Calculated properties

With PET-OMAD-S (machine-learned potential), we obtain for rhombohedral Y4AuCu2Zn (No. 166) (remark: without LO-TO splitting) a top optical phonon of 164 cm-1.